1. SiF3-OSi(CH3)3 cluster (model of a silylated oxide or low-k film) undergoing Si-O bond scission by water in aqueous solution, 3 additional explicit water molecules, pure water, associative mechanism: ωB97M-V/SMD//B3LYP-D4 (remark: this method missed its lab check; the change with temperature is unreliable) ΔG‡ at 80 °C (maximum rise in G from the reactants or any prior minimum) 50.6 kJ/mol, log10 of the pseudo-first-order Eyring rate constant per bond in s⁻¹ at 80 °C in pure water 5.4, ΔG‡ at 160 °C (maximum rise in G from the reactants or any prior minimum) 64.4 kJ/mol, log10 of the pseudo-first-order Eyring rate constant per bond in s⁻¹ at 160 °C in pure water 5.2
2. Si–H bond of the SiGe model cluster Si(GeH3)3–H oxidized by aqueous H2O2 in the presence of HF, 3 extra waters included explicitly, relative to the preassociated etchant at 1 M, single-step oxidation path: ωB97M-V/SMD//B3LYP-D4 (remark: this method missed its lab check; the change with temperature is unreliable) ΔG‡ at 80 °C (maximum rise in G from the reactants or any prior minimum) 154.9 kJ/mol, log₁₀(k_TST/s⁻¹) per bond (80 °C, [preassociated etchant] = 1 M) -10.0
3. OH⁻ attack on a SiF3-N(CH3)SiH3 cluster representing SiCN with Si–N bond rupture in aqueous medium, 3 added explicit waters, c(etchant) = 1 mol/L, along the associative path: ωB97M-V/SMD//B3LYP-D4 (remark: this method missed its lab check; the change with temperature is unreliable; ωB97M-V's Si-N barriers are far below those from measured etch rates) ΔG‡ at 80 °C (maximum rise in G from the reactants or any prior minimum) 49.2 kJ/mol, log10 of the Eyring rate constant per bond (s⁻¹) at 80 °C and 1 M etchant 5.6
4. reaction of Ga(OH)F(H2O)–OGa(OH)2(H2O) (model compound for Ga2O3) with HF and the H3O⁺ ion that cleaves the Ga–O linkage in water, reactants plus 3 explicit H2O, preformed etchant complex conc. 1 M, incoming group attaches to the metal first: ωB97M-V/SMD//B3LYP-D4 (remark: this method missed its lab check; the change with temperature is unreliable; the metal has fewer neighbors than in many solids, so may react far more easily than its film; the metal may hold too few waters; ωB97M-V's barriers on metals are below measured ones; forms with a further bridge, which can be much lower, were left out) ΔG‡ at 80 °C (maximum rise in G from the reactants or any prior minimum) 37.7 kJ/mol, log₁₀(k_TST/s⁻¹) per bond (80 °C, [preassociated etchant] = 1 M) 7.3
5. cleavage of the Si–H bond in Si(SiH3)(OH)2-H (Si cluster model) by aqueous NH2O⁻, 3 added explicit waters, c(etchant) = 1 mol/L, along the associative path: ωB97M-V/SMD//B3LYP-D4 (remark: this method missed its lab check; the change with temperature is unreliable; a lower path may exist) ΔG‡ at 80 °C (maximum rise in G from the reactants or any prior minimum) 66.6 kJ/mol, log10 of the Eyring rate constant per bond (s⁻¹) at 80 °C and 1 M etchant 3.0
6. splitting of the Si–O linkage of Si(OH)3-OSi(NH2)3 (a molecular model of silicon oxynitride) by the F⁻ anion in aqueous media, 3 added explicit waters, c(etchant) = 1 mol/L, along the associative path: ωB97M-V/SMD//B3LYP-D4 (remark: this method missed its lab check; the change with temperature is unreliable) ΔG‡ at 80 °C (maximum rise in G from the reactants or any prior minimum) 71.9 kJ/mol, log10 of the Eyring rate constant per bond (s⁻¹) at 80 °C and 1 M etchant 2.2
7. the aqueous cleavage of the Si-N bond of Si(NH2)3-NH2 (a cluster model of silicon nitride) by F⁻, 4 further explicit waters, etchant at 1 mol/L, associative path: ωB97M-V/SMD//B3LYP-D4 (remark: this method missed its lab check; the change with temperature is unreliable; ωB97M-V's Si-N barriers are far below those from measured etch rates) ΔG‡ at 80 °C (maximum rise in G from the reactants or any prior minimum) 63.8 kJ/mol, log10 of the Eyring rate constant per bond (s⁻¹) at 80 °C and 1 M etchant 3.4
8. the aqueous oxidation of the In-P bond of In(OH)2(H2O)-PH2 (a cluster model of InP) by H2O2, no further explicit waters, etchant at 1 mol/L, multistep oxidation: ωB97M-V/SMD//B3LYP-D4 (remark: this method missed its lab check; the change with temperature is unreliable; B3LYP-D4 and ωB97M-V disagree, so the saddle may be misplaced; probably too high, as this functional overestimates saddles with a long O-O bond; the metal has fewer neighbors than in many solids, so may react far more easily than its film; the metal may hold too few waters; ωB97M-V's barriers on metals are below measured ones) ΔG‡ at 80 °C (maximum rise in G from the reactants or any prior minimum) 138.0 kJ/mol, log10 of the Eyring rate constant per bond (s⁻¹) at 80 °C and 1 M etchant -7.5
9. aqueous oxidation of the Si-Sb bond of SiH2(OH)-SbH2 (a cluster model of antimony-doped silicon) by peracetic acid with HF, 3 extra waters included explicitly, relative to the preassociated etchant at 1 M, single-step oxidation path: ωB97M-V/SMD//B3LYP-D4 (remark: this method missed its lab check; the change with temperature is unreliable) ΔG‡ at 80 °C (maximum rise in G from the reactants or any prior minimum) 87.5 kJ/mol, log₁₀(k_TST/s⁻¹) per bond (80 °C, [preassociated etchant] = 1 M) -0.1
10. Si–Ge oxidation reaction between ClO⁻ and the Si(GeH3)3–GeH3 molecular cluster model of SiGe in aqueous solution, etchant conc. 1 M, single-step oxidation, 3 added explicit H₂O: ωB97M-V/SMD//B3LYP-D4 (remark: this method missed its lab check; the change with temperature is unreliable; only the oxidant's O transfer was searched, and its Cl transfer may be much faster; ωB97M-V's barriers for Ge and SiGe are far above those from measured etch rates) ΔG‡ at 80 °C (maximum rise in G from the reactants or any prior minimum) 85.3 kJ/mol, log10 of the Eyring rate constant per bond (s⁻¹) at 80 °C and 1 M etchant 0.2
11. the aqueous cleavage of the Ge-Si bond of Ge(OH)3-SiH3 (a cluster model of SiGe) by water (helped by H3PO4), 3 further explicit waters, etchant at 1 mol/L, direct path with no adduct: ωB97M-V/SMD//B3LYP-D4 (remark: this method missed its lab check; the change with temperature is unreliable; ωB97M-V's barriers for Ge and SiGe are far above those from measured etch rates) ΔG‡ at 80 °C (maximum rise in G from the reactants or any prior minimum) 193.0 kJ/mol, log10 of the Eyring rate constant per bond (s⁻¹) at 80 °C and 1 M etchant -15.7, ΔG‡ at 160 °C (maximum rise in G from the reactants or any prior minimum) 209.2 kJ/mol, log10 of the Eyring rate constant per bond (s⁻¹) at 160 °C and 1 M etchant -12.3
12. the aqueous cleavage of the Ge-O bond of GeH(GeH3)2-OH (a cluster model of germanium) by OH⁻, 3 further explicit waters, etchant at 1 mol/L, associative path: ωB97M-V/SMD//B3LYP-D4 (remark: this method missed its lab check; the change with temperature is unreliable) ΔG‡ at 80 °C (maximum rise in G from the reactants or any prior minimum) 47.0 kJ/mol, log10 of the Eyring rate constant per bond (s⁻¹) at 80 °C and 1 M etchant 5.9
13. OH⁻ attack on cluster-modeled low-k organosilicate (Si(CH3)(OH)2-CH3) in water with Si-C bond rupture, 3 added explicit waters, c(etchant) = 1 mol/L, along the associative path: ωB97M-V/SMD//B3LYP-D4 (remark: this method missed its lab check; the change with temperature is unreliable; B3LYP-D4 and ωB97M-V disagree, so the saddle may be misplaced) ΔG‡ at 80 °C (maximum rise in G from the reactants or any prior minimum) 143.4 kJ/mol, log10 of the Eyring rate constant per bond (s⁻¹) at 80 °C and 1 M etchant -8.3
14. HF2⁻ attack on a WO2(OH)-OWO2OH cluster representing WO3 with W–O bond rupture in aqueous medium, 1 M etchant, 6 more waters treated explicitly, bond from the metal to the incoming group forms first: ωB97M-V/SMD//B3LYP-D4 (remark: this method missed its lab check; the change with temperature is unreliable; the metal has fewer neighbors than in many solids, so may react far more easily than its film; the metal may hold too few waters; ωB97M-V's barriers on metals are below measured ones; forms with a further bridge, which can be much lower, were left out) ΔG‡ at 80 °C (maximum rise in G from the reactants or any prior minimum) 48.3 kJ/mol, log10 of the Eyring rate constant per bond (s⁻¹) at 80 °C and 1 M etchant 5.7
15. H3PO4-promoted Si–N hydrolysis of the silicon nitride model cluster Si(NH2)3-NHSiH3 in water, 3 added explicit waters, c(etchant) = 1 mol/L, along the associative path: ωB97M-V/SMD//B3LYP-D4 (remark: this method missed its lab check; the change with temperature is unreliable; probably overstates the barrier, as another protonated group would leave first; a lower path may exist; ωB97M-V's Si-N barriers are far below those from measured etch rates) ΔG‡ at 80 °C (maximum rise in G from the reactants or any prior minimum) 36.5 kJ/mol, log10 of the Eyring rate constant per bond (s⁻¹) at 80 °C and 1 M etchant 7.5, ΔG‡ at 160 °C (maximum rise in G from the reactants or any prior minimum) 37.5 kJ/mol, log10 of the Eyring rate constant per bond (s⁻¹) at 160 °C and 1 M etchant 8.4
16. the aqueous cleavage of the Ge-H bond of GeH2(GeH3)-H (a cluster model of germanium) by HF2⁻ with NH4⁺, 3 further explicit waters, etchant at 1 mol/L, its parts already together, direct path with no adduct: ωB97M-V/SMD//B3LYP-D4 (remark: this method missed its lab check; the change with temperature is unreliable; ωB97M-V's barriers for Ge and SiGe are far above those from measured etch rates) ΔG‡ at 80 °C (maximum rise in G from the reactants or any prior minimum) 136.0 kJ/mol, log₁₀(k_TST/s⁻¹) per bond (80 °C, [preassociated etchant] = 1 M) -7.3
17. aqueous oxidation of the Si-Si bond of SiF3-SiH2PH2 (a cluster model of phosphorus-doped silicon) by HO2⁻, 3 additional explicit water molecules, 1 M etchant, stepwise oxidation: ωB97M-V/SMD//B3LYP-D4 (remark: this method missed its lab check; the change with temperature is unreliable) ΔG‡ at 80 °C (maximum rise in G from the reactants or any prior minimum) 36.6 kJ/mol, log10 of the Eyring rate constant per bond (s⁻¹) at 80 °C and 1 M etchant 7.5
18. wet hydrolysis step breaking the Si–C bond of SiF3–CH2Cl, a low-k film cluster model with or without prior plasma exposure, 3 additional explicit water molecules, pure water, associative mechanism: ωB97M-V/SMD//B3LYP-D4 (remark: this method missed its lab check; the change with temperature is unreliable) ΔG‡ at 80 °C (maximum rise in G from the reactants or any prior minimum) 143.9 kJ/mol, log10 of the pseudo-first-order Eyring rate constant per bond in s⁻¹ at 80 °C in pure water -8.4, ΔG‡ at 160 °C (maximum rise in G from the reactants or any prior minimum) 157.1 kJ/mol, log10 of the pseudo-first-order Eyring rate constant per bond in s⁻¹ at 160 °C in pure water -6.0
19. oxidative reaction of H2O2 with the Si–H bond of the silicon model cluster Si(SiH3)3–H in aqueous medium, etchant conc. 1 M, single-step oxidation, 6 added explicit H₂O: ωB97M-V/SMD//B3LYP-D4 (remark: this method missed its lab check; the change with temperature is unreliable) ΔG‡ at 80 °C (maximum rise in G from the reactants or any prior minimum) 157.2 kJ/mol, log10 of the Eyring rate constant per bond (s⁻¹) at 80 °C and 1 M etchant -10.4
20. aqueous reaction SiF3-N(SiH3)2 + F⁻ (Si–N cleavage, SiN_x cluster model), 2 added explicit waters, c(etchant) = 1 mol/L, along the associative path: ωB97M-V/SMD//B3LYP-D4 (remark: this method missed its lab check; the change with temperature is unreliable; ωB97M-V's Si-N barriers are far below those from measured etch rates) ΔG‡ at 80 °C (maximum rise in G from the reactants or any prior minimum) 62.0 kJ/mol, log10 of the Eyring rate constant per bond (s⁻¹) at 80 °C and 1 M etchant 3.7
21. aqueous cleavage of the Zn-O bond of Zn(OH)(H2O)2-OZn(OH)(H2O)2 (a cluster model of an oxide of In, Ga, Zn or Sn, such as IGZO or ITO) by acetic acid, 1 M etchant, 3 more waters treated explicitly, bond from the metal to the incoming group forms first: ωB97M-V/SMD//B3LYP-D4 (remark: this method missed its lab check; the change with temperature is unreliable; the metal has fewer neighbors than in many solids, so may react far more easily than its film; the metal may hold too few waters; ωB97M-V's barriers on metals are below measured ones; forms with a further bridge, which can be much lower, were left out) ΔG‡ at 80 °C (maximum rise in G from the reactants or any prior minimum) 37.4 kJ/mol, log10 of the Eyring rate constant per bond (s⁻¹) at 80 °C and 1 M etchant 7.3
22. aq. HOCl oxidation of SiH2(GeH3)-GeH3 (Si-Ge bond, SiGe cluster model), etchant conc. 1 M, single-step oxidation, 3 added explicit H₂O: ωB97M-V/SMD//B3LYP-D4 (remark: this method missed its lab check; the change with temperature is unreliable; only the oxidant's O transfer was searched, and its Cl transfer may be much faster; ωB97M-V's barriers for Ge and SiGe are far above those from measured etch rates) ΔG‡ at 80 °C (maximum rise in G from the reactants or any prior minimum) 115.6 kJ/mol, log10 of the Eyring rate constant per bond (s⁻¹) at 80 °C and 1 M etchant -4.2
23. the aqueous cleavage of the Ti-N bond of TiF3-NHTi(OH)3 (a cluster model of the oxidised surface of a nitride of Ti) by HF2⁻, 3 further explicit waters, etchant at 1 mol/L, a path on which the metal first binds the new group: ωB97M-V/SMD//B3LYP-D4 (remark: this method missed its lab check; the change with temperature is unreliable; the metal has fewer neighbors than in many solids, so may react far more easily than its film; the metal may hold too few waters; ωB97M-V's barriers on metals are below measured ones; forms with a further bridge, which can be much lower, were left out) ΔG‡ at 80 °C (maximum rise in G from the reactants or any prior minimum) 49.6 kJ/mol, log10 of the Eyring rate constant per bond (s⁻¹) at 80 °C and 1 M etchant 5.5
24. Si–Ge bond scission in aqueous Si(OH)3-GeH3, a molecular model of SiGe, by H2O with the aid of H3PO4, 3 added explicit waters, c(etchant) = 1 mol/L, along the associative path: ωB97M-V/SMD//B3LYP-D4 (remark: this method missed its lab check; the change with temperature is unreliable; ωB97M-V's barriers for Ge and SiGe are far above those from measured etch rates) ΔG‡ at 80 °C (maximum rise in G from the reactants or any prior minimum) 101.5 kJ/mol, log10 of the Eyring rate constant per bond (s⁻¹) at 80 °C and 1 M etchant -2.2, ΔG‡ at 160 °C (maximum rise in G from the reactants or any prior minimum) 118.9 kJ/mol, log10 of the Eyring rate constant per bond (s⁻¹) at 160 °C and 1 M etchant -1.4